Calculated properties

Al2GaIn3As6 (space group P3m1), neutral missing Al atom (site 2 of 2), 36-atom cell, from the pure elements | r2SCAN (remark: doubtful) | energy of formation 3.7 eV
Sn2GeSiO8 (space group Imm2) | PBE | average ε∞ 4.402 | mean long-wavelength refractive index 2.098
AlGa5P6 (space group P1), neutral interstitial Cu atom, 24-atom cell, from the pure elements | revPBE (remark: doubtful: it includes the strain energy of another functional's geometry) | energy of formation 2.1 eV
ordered Mg2Si0.25Ge0.75 (space group Pm-3m) | WC | hole eff. mass (directional harmonic avg.) 0.177 m_e | shear modulus (VRH average) 46.27 GPa | polycrystalline Young's modulus (Hill) 108.8 GPa | ω_max(Γ) of the simulation cell 346.4 cm⁻¹ | formation energy referenced to the Fm-3m phases of Mg2Ge and Mg2Si 0.056 meV per atom | Poisson's ratio νH in the Hill approximation 0.176